Co diffusion along the coherent interface of Cu(111) with two sheets of h-BN, matched at 1:1 surface cells, rotated by 0°, BN strained by 0.7% and 0.7% / r2SCAN+rVV10 (remark: the same calculation in r2SCAN missed its lab check; an idealized interface) / energy barrier for migration along [-101] of the pair formed by Co on a Cu site and a Cu vacancy: 0.82 eV / energy barrier for migration along [1-21] of the pair formed by Co on a Cu site and a Cu vacancy: 0.82 eV / migration energy of the Co interstitial or interstitialcy along [-101]: 0.48 eV / migration energy of the Co interstitial or interstitialcy along [1-21]: 0.48 eV